Calculations on C12H19BiCl2N2 (P-1) with r2SCAN+rVV10 shifted to the HSE06 gap yield a refractive index for 589 nm light polarised parallel to the a-axis of 1.75, a n(589 nm) at 38° from the b axis of 1.83 and a 589 nm refractive index for polarization 21° off the c-axis of 1.88. With r2SCAN+rVV10 shifted to the HSE06 gap, we obtain for SnN2S2 (C2/m) a refractive index approximately perpendicular to (001) at a wavelength of 589 nm of 2.17, a n_b(589 nm) of 2.36 and a principal refractive index at 589 nm (7° from a) of 2.39.